rev-vdW-DF2 run on Ni(CO)2/Ni(111) (remark: this method missed its lab check) finished: reaction energy to form it from solid nickel and gaseous CH4, H2O and H2 = 2.58 eV
ωB97M-V//r²SCAN+rVV10 run on amorphous-phase ZrF4, reaction Zr* + F* + Sn(acac)2(g) → Zr(acac)* + SnF(acac)(g) at a top Zr atom (originally bonded to 6 F), lateral cell area of 1.39 nm² (remark: not checked against measurements; one site of one small amorphous model) finished: reaction energy of the ligand's uptake = -0.96 eV
r²SCAN-D4 on a saddle from the learned potential OrbMol-v2 run on metathesis reaction PtCl2(CO)2 + Si2H6 → PtHCl(CO)2 + SiH3SiH2Cl in the gas phase (remark: not checked against measurements; DFT didn't confirm this saddle) finished: Eel(TS) − ΣE_el(isolated reactants) for the singlet path = 100.1 kJ mol⁻¹
rev-vdW-DF2//r²SCAN+rVV10 run on clean monoclinic HfO2(-111) substrate after SO2 adsorption, molecular adsorption, coverage 0.76 nm⁻² (remark: not checked against measurements) finished: E_ads (negative for stable adsorption) = -2.00 eV
HSE06 on r²SCAN+rVV10 geometries run on slab model of the monoclinic ZrO2 (110) surface (P21/c, free-standing, 4 cation layers), clean surface (remark: not checked against measurements; the k-mesh can miss a band edge) finished: average ionization potential of the two surfaces = 6.90 eV, electron affinity referenced to the mean vacuum level of the two surfaces = 1.62 eV, calculated bandgap (counting any surface states) = 5.3 eV
RPBE run on the Σ11 (332)[1-10] symmetric tilt grain boundary in bcc Mo (remark: the same calculation in r2SCAN missed its lab check) finished: grain boundary energy = 1.713 J m-2
PBE0-D3(BJ) run on gaseous PbEt2 finished: magnitude of the dipole moment = 0.19 D, energy of the highest-lying occupied molecular orbital = -5.75 eV, calculated ε_LUMO − ε_HOMO = 3.50 eV, zero point energy = 333.3 kJ mol⁻¹, standard entropy S° at 298 K = 391 J/(mol K), harmonic ν̃ of the most intense IR band = 3018 cm^-1
PBEsol run on a 4-atom Au cluster on bare ZrN(100), lowest form found, unreacted with the surface (remark: the same calculation in r2SCAN+rVV10 missed its lab check) finished: average adatom–adatom binding energy per atom of the cluster, isolated-adatom reference (positive = attractive) = 0.08 eV, energy to remove one atom from the cluster as an isolated adatom = 0.20 eV, excess energy per atom relative to the bulk metal = 0.42 eV, average binding energy per atom of the supported cluster, free-atom reference (positive = bound) = 3.32 eV, ΔE of fission into supported clusters of size 2 and 2 = 0.19 eV
PBE0-D3(BJ)/SMD//B3LYP-D4 run on formation of SiF2(ONH2)(OSiH3) and SiH3(OH) from SiF2(OSiH3)2 and NH2OH in aqueous solution, undissociated species, c = 1 mol/L, pure H2O as implicit solvent only (remark: checked against only a few measurements) finished: ΔG_rxn at 25 °C = 25.0 kJ mol⁻¹
RPBE//rev-vdW-DF2 run on surface reaction Rh(CH2CHCH2)3_ads → Rh(CH2CHCH2)2(CH2CHCH)_ads + H_ads on Rh(111) with 3.2 × 10¹⁴ cm⁻² of preadsorbed CH2CHCH2, simulation cell of 1.57 nm² in the surface plane (remark: it binds differently on the clean surface) finished: ΔΔE_TS (covered − clean, each vs. gas phase) = 2.16 eV
PBEsol run on zinc-blende ZnS (F-43m), Cl migration by the vacancy mechanism, path: the lowest for long-range travel, on S's site, paired with a vacancy of S, charge +1 (remark: not checked against measurements) finished: migration barrier = 2.48 eV
PBEsol ΔSCF on HSE06 geometries run on amorphous ZrO2/amorphous Al2O3 heterostructure, Al atom (bonded to 5 O at 1.76 to 1.90 Å; 4.4 Å from the defect's centre; 0.3 Å into the amorphous Al2O3 from the interface) at interstitial H (charge +1; 1.6 Å into the amorphous Al2O3 from the interface) in a stack (remark: atoms' shifts narrowly missed their lab check; one small model of the interface; the frozen core made Al's shifts 12% off in test molecules) finished: Al 2p CLS vs. mean BE inside defect-free a-Al2O3 = -0.51 eV, ΔE_init(Al 2p) relative to the mean binding energy inside defect-free a-Al2O3 = -0.12 eV, final-state relaxation component of the aluminum 2p photoemission shift from the average line inside the amorphous Al2O3 before the defect is introduced = -0.39 eV
B3LYP-D4/C-PCM run on first transition state in the aqueous cleavage of the Si-N bond of SiH-NH at a corner of the cage Si4(NH)6, whose other corners bear H (a cluster model of silicon nitride) by HF2⁻, 3 further explicit waters, etchant at 1 mol/L, associative path; at this point: Si-F forms finished: length of the Si–N bond to the leaving group = 1.850 angstrom, magnitude of the unstable-mode frequency = 97 cm^-1, length of the forming Si–F bond = 2.420 angstrom, angle of the bond being formed to the leaving-group bond = 75 degrees
B2GP-PLYP-D3(BJ)//ωB97X-D3(BJ) run on gas-phase dissociative ionization e⁻ + SnH3(OiPr) → SnH3⁺ + OiPr + 2 e⁻ (remark: not checked against measurements) finished: 0 K thermochemical limit for the reaction = 10.96 eV
HSE06 run on tetragonal P42/nmc HfO2 with Be substituting 9.38% of the cation sites and charge-compensating vacancies on 4.69% of the O sites, fully relaxed, single Hf29Be3O61 SQS (remark: not checked against measurements; the tetragonal cell is distorted, and is tetragonal only on average) finished: shortest pseudocubic lattice parameter = 5.061 angstrom, median of the three pseudocubic lattice parameters = 5.073 angstrom, largest pseudocubic lattice parameter = 5.181 angstrom
HSE06 ΔSCF run on Al2O3 film on the As-terminated In0.5Ga0.5As(001) substrate, As atom (bonded to 2 Al at 2.50 to 2.63 Å, 1 Ga at 2.63 Å and 1 In at 2.79 Å; 1.0 Å into the In0.5Ga0.5As from the interface) in a stack (remark: atoms' shifts narrowly missed their lab check; one small model of the interface; the alloy is an ordered stand-in) finished: EB − ⟨EB⟩ for As 3d (average taken inside the In0.5Ga0.5As) = 0.04 eV
r²SCAN-D4//PBE0-D3(BJ) run on gas-phase reaction cyclo[C(CH3)(SiCl3)CHCHCHCH] → MeCp + SiCl3 (remark: not checked against measurements) finished: ΔrH(298 K) = 262.4 kJ mol⁻¹
r²SCAN+rVV10 run on antimony-doped GaN, hexagonal BN-like polymorph with planarity enforced, 4.17% cation-site doping, fully relaxed, single Ga46Sb2N48 SQS finished: effective CN of Ga = 3.3, mean bond length of gallium atoms = 1.918 angstrom, effective CN of Sb = 3.5, mean bond length of antimony atoms = 2.121 angstrom, effective CN of N = 3.3, mean bond length of nitrogen atoms = 1.923 angstrom
rev-vdW-DF2 run on solid Hf(C6H6NO)2(NMe2)2 (C6H6NO has SMILES Cc1cccc([O-])n1), hypothetical molecular crystal, P-1, primitive cell containing 2 f.u., structure prototype: the Ti analog finished: calculated density = 1.801 g/cm^3
r²SCAN with half a core hole run on amorphous multicomponent oxide with In, Ga and Zn cations in a mole ratio of 3:1:1, O atom (neighbours Ga at 1.88 Å (which has 4 O), Zn at 2.17 Å (4 O), In at 2.20 Å (6 O), In at 2.23 Å (5 O); 2.69 Å from the defect) at an O vacancy (charge +2; the missing O was bonded to 3 In and 1 Ga; nearest metals Ga at 2.1 Å, In at 2.5 Å, In at 2.5 Å, In at 2.7 Å and In at 3.3 Å), broadened by 1 eV, energy scale aligned to the experimental peak of ZnO (remark: not checked against measurements; a learned potential made the glass) finished: O K-edge XANES peak height (absolute cross section, peak 1 of 3) = 1.08 Mb, O K-edge XAS peak cross-section (peak 2 of 3) = 1.01 Mb, O K-edge XANES peak cross-section (peak 3 of 3) = 0.48 Mb
r²SCAN run on amorphous multicomponent oxide with In, Ga and Zn cations in a mole ratio of 4:2:3, O atom (bonded to 2 In and 1 Ga; 2.96 Å from the defect) at an O vacancy holding one H (charge -1; as H on metal; the missing O was bonded to 1 In, 1 Ga and 1 Zn; nearest metals Zn at 1.8 Å, In at 1.8 Å, In at 2.8 Å, In at 2.9 Å and Ga at 3.1 Å) (remark: such values missed their lab check; a learned potential made the glass; metals trap two of the electrons, and in HSE06 such forms are almost never as stable as charge +1) finished: C_Q (e²qQ/h) of ¹⁷O = 5.59 MHz, electric field gradient asymmetry parameter = 0.19
transition-state theory on rev-vdW-DF2//r²SCAN+rVV10 run on mono-F-terminated Si(100)-(2×1) (one F bonded to each dimer atom), etch step (*Si)2(*SiF)Si• + SF6(g) → (*Si)2(*SiF)SiF + SF5(g) (the dangling bond taking F from SF6), lateral cell area of 1.18 nm² (remark: r2SCAN+rVV10 missed its lab check on barriers; semilocal DFT tends to lower or remove radicals' barriers) finished: log10 of the rate per empty site in s⁻¹ for gas-phase reactant at 1 Torr crossing the barrier at 25 °C = 2.9, log10 of the rate per empty site in s⁻¹ for gas-phase reactant at 1 Torr crossing the barrier at 250 °C = 3.2, log10 of the rate per empty site in s⁻¹ for gas-phase reactant at 1 Torr crossing the barrier at 600 °C = 3.6, log10 of the rate coefficient in s⁻¹ for crossing the activation barrier from the adsorbed state, 25 °C = 10.3, log10 of the rate coefficient in s⁻¹ for crossing the activation barrier from the adsorbed state, 250 °C = 11.7
ωB97M-V//ωB97X-D3(BJ) run on gaseous SnFI3, name: fluorotriiodotin finished: cation relaxation energy (E_relaxed − E_neutral geometry) = -0.58 eV, E(anion//anion) − E(anion//neutral) = -1.07 eV
HSE06 run on AlN (aluminium nitride), N_i center, charge -2, spin 1/2, about Cs symmetry, nucleus: Al with 4 N at 1.77 to 1.90 Å, 3.1 Å from the atom with the most spin (remark: this charge is never the stable one; the isotropic part lacks core polarization) finished: smallest-magnitude principal value of the ²⁷Al hyperfine tensor = -9.85 MHz, principal ²⁷Al hyperfine coupling of second-largest magnitude = -12.7 MHz, largest-magnitude principal value of the ²⁷Al hyperfine tensor = -14.0 MHz